Task: estimate the HSE06 hybrid DFT result for Mg$_{2}$Zr$_{2}$Hg [I4/mmm, no. 139].
Answer: C$_{33}$ 84.62 GPa, C$_{44}$ 65.70 GPa and ν (Hill average) 0.320